Calculated properties

InGaZnO4 in a low-density amorphous state at 5.24 g/cm³, O atom (bonded to 1 In, 1 Ga and 1 Zn; 3.17 Å from the defect) at an O vacancy holding one H (charge +1; as H on metal; the missing O was bonded to 2 In and 2 Zn; nearest metals In at 2.2 Å, Zn at 2.3 Å, Zn at 3.2 Å, In at 3.3 Å and Ga at 3.5 Å)
functional: r2SCAN
remark: such values missed their lab check; a learned potential made the glass; includes a lasting rearrangement of the glass
NQCC C_Q for ¹⁷O: 5.79 MHz
electric-field-gradient (EFG) asymmetry η: 0.15